Calculated properties

Calculations on ScGe2 (Cmcm) with r2SCAN yield an unscreened Drude plasma frequency ħω_p of 5.60 eV, a lowest principal unscreened plasma frequency of 4.25 eV, an energy of the lowest plasmon mode of 16.73 eV, a plasmonic figure of merit −ε′/ε″ at 633 nm of 0.24, an absorptance averaged over the solar spectrum in the opaque limit of 37 % and a visible transmittance T_vis at a film thickness of 10 nm of 26 %.
Calculations on PrCd2 (P6/mmm) with r2SCAN yield an unscreened Drude plasma frequency ħω_p of 4.77 eV, a lowest principal unscreened plasma frequency of 4.06 eV, an energy of the lowest plasmon mode of 10.45 eV, a plasmonic figure of merit −ε′/ε″ at 633 nm of 0.50, an absorptance averaged over the solar spectrum in the opaque limit of 41 % and a visible transmittance T_vis at a film thickness of 10 nm of 37 %.
With r2SCAN, we obtain for Zr2TiC2 (C2/m) an unscreened Drude plasma frequency ħω_p of 3.15 eV, a lowest principal unscreened plasma frequency of 2.27 eV, an energy of the lowest plasmon mode of 19.07 eV, an absorptance averaged over the solar spectrum in the opaque limit of 52 %, a visible transmittance T_vis at a film thickness of 10 nm of 35 % and a spectral width of the hyperbolic regime of 0.00 eV.
With r2SCAN, we obtain for Chevrel-phase NdMo6S8 an unscreened Drude plasma frequency ħω_p of 1.43 eV, a lowest principal unscreened plasma frequency of 1.02 eV, an energy of the lowest plasmon mode of 20.43 eV, an absorptance averaged over the solar spectrum in the opaque limit of 61 %, a visible transmittance T_vis at a film thickness of 10 nm of 27 % and a spectral width of the hyperbolic regime of 0.00 eV.